First-principles data

compound & space group & system & theory & remark & result & lab value \\
\hline
BaCo2B2 & I4/mmm & (100) surface, 12.6 Å film & HSE12 & doubtful: it includes the strain energy of another functional's geometry & surface energy σ 1.90 J m⁻² & - \\
(010) SrLaAgSe3 surface & P21/m & 8.5 Å film & HSE06 & - & CBM depth below vacuum 2.93 eV & - \\
(100) Pd7InGe2 surface & I4/mmm & 6.0 Å film & rev-vdW-DF2 & - & workfunction 4.86 eV & - \\
RuSn3Pb5 & Amm2 & - & HSE06 & - & ΔHf 0.07 eV atom⁻¹ & - \\
HfNAt & - & O-on-N substitution in a sheet, 1 in 8 & HSE06 & doubtful: it includes the strain energy of another functional's geometry & substitutional energy -1.47 eV & - \\
(10-10) Ca2Ag surface & P-62m & 14.1 Å film & r2SCAN & doubtful & N(E) within ~0.2 eV of EF 0.781 states/eV per atom & - \\
AsNbO4 & Pc & P-on-O substitution (site 3 of 4), 1 in 16 & HISS & - & calculated maximum bandgap in the neighbourhood of the Fermi energy 2.268 eV; calculated energy of the lowest unoccupied state relative to the highest occupied state 2.268 eV; M_tot per cell 1 μ_B; largest atomic spin magnetic moment 0.504 μ_B & - \\
(100) InAlAsSb surface & Pmn21 & 15.1 Å film & HSE12 & - & calculated minimum vertical band gap 1.857 eV & - \\
(110) Ta5Mo4Ni surface & P4/mmm & 9.0 Å film & BEEF-vdW & doubtful: it includes the strain energy of another functional's geometry & surface energy σ 2.67 J m⁻² & - \\
Sc4Mn4Pb3Si & I4mm & - & PBEsol+DMFT & - & maximum dynamically screened moment of a d shell in the paramagnetic state 3.551 μ_B; highest instantaneous on-site magnetic moment of the d electrons 3.696 μ_B & - \\
YPdAs & Pnma & - & PET-OMAD-S (machine-learned potential) & - & ΔHf -1.23 eV atom⁻¹ & - \\
TiIr2Cu & P4/mmm & - & LDA & - & N(E) within ~0.4 eV of EF 0.738 states/eV per atom & - \\
Ba4SnP & P4/mmm & - & HISS+SOC & - & N(E) within ~0.2 eV of EF 0.510 states/eV per atom & - \\
Ba2LaTaO6 & R-3 & Ac-on-Ba substitution, 1 in 8 & MACE-MPA-0 (machine-learned potential) & - & substitutional energy -0.52 eV & - \\
BaBiO3 & R3 & Sn substituting for Bi (site 2 of 2), 1 in 8 & LDA & doubtful: a missing or small moment may come from starting with too little spin, or none & M_tot per cell 0.001 μ_B; largest atomic spin magnetic moment 0.000 μ_B & - \\
ScHf2Zr4 & R-3m & - & PBEsol & - & elastic tensor component C33 160.1 GPa; elastic tensor component C44 30.96 GPa; Poisson's ratio (Hill) 0.317; isotropic aggregate VP 4.240 km s⁻¹; transverse elastic wave velocity in the polycrystal 2.195 km s⁻¹; θD from elastic constants 259.7 K & - \\
Ga2PSb & I-42d & (110) surface, 4.1 Å film & HISS & doubtful: it includes the strain energy of another functional's geometry & surface energy σ 0.56 J m⁻² & - \\
MnRh2Ga & Fm-3m & Ni-on-Mn substitution, 25% Ni & r2SCAN & - & a-axis length 6.000 Å; ⟨d⟩ from the doped site to its 8 NNs 2.566 Å; volumetric strain based on volume per atom -1.073 % & - \\
Mg6CuGa & Amm2 & Mn-on-Mg substitution (site 2 of 4), 1 in 24 & LDA & doubtful: it includes the strain energy of another functional's geometry & substitutional energy 1.14 eV & - \\
rocksalt CdS & - & Fe-on-Cd substitution, 1 in 27 & HSE06 & doubtful: the step to a band edge, which was taken from another method's bands, may not hold here & calculated maximum bandgap in the neighbourhood of the Fermi energy 1.704 eV & undoped CdS (phase not stated): band gap = 2.42 eV (direct, bulk) \\
(100) Na2PtS2 surface & Cmc21 & 3.6 Å film & r2SCAN & - & IP 4.14 eV & - \\
(110) SrAgO2 surface & C2/m & 20.0 Å film & r2SCAN & - & workfunction 5.37 eV & - \\
NbPdGe & P-62m & neutral H in an interstitial position, 27-atom cell & optB88-vdW & - & N(E) within ~0.4 eV of EF 0.681 states/eV per atom & - \\
W2S3Te & C2/m & sheet, 1 layer & rVV10 & - & ΔHf -0.55 eV atom⁻¹ & - \\
(010) NbPd2 surface & Immm & 7.8 Å film & PET-OMAD-S (machine-learned potential) & - & surface energy σ 2.43 J m⁻² & - \\
Co2NiAl5 & I4mm & (100) surface, 9.9 Å film & r2SCAN & - & N(E) within ~0.2 eV of EF 0.491 states/eV per atom & - \\
Cu3AuAg6 & C2 & - & MACE-MPA-0 (machine-learned potential) & - & shear modulus (VRH average) 26.65 GPa; VRH-averaged elastic modulus E 73.22 GPa; highest Γ-point phonon frequency of the simulation cell 175.2 cm^-1; Poisson's ratio (Hill) 0.373; isotropic aggregate VP 3.545 km s⁻¹; transverse elastic wave velocity in the polycrystal 1.593 km s⁻¹ & - \\
(11-20) hexagonal Ni3N surface & - & 11.4 Å film & r2SCAN & - & surface energy σ 2.03 J m⁻² & - \\
(001) RuAl12 surface & Im-3 & 3.7 Å film & r2SCAN & - & workfunction 4.12 eV & - \\
(101) gamma-CuTi-type TiAg surface & - & 13.5 Å film & PBEsol & doubtful & N(E) within ~0.2 eV of EF 0.784 states/eV per atom & - \\
(0001) Cs2TaBr6 surface & P-3m1 & 12.5 Å film & HSE06 & doubtful: it includes the strain energy of another functional's geometry & surface energy σ 0.02 J m⁻² & - \\
BaV2O6 & C2/m & - & PBEsol & - & ΔHf -2.62 eV atom⁻¹ & BaV2O6 (C222): formation enthalpy = -2282 kJ/mol (298 K) \\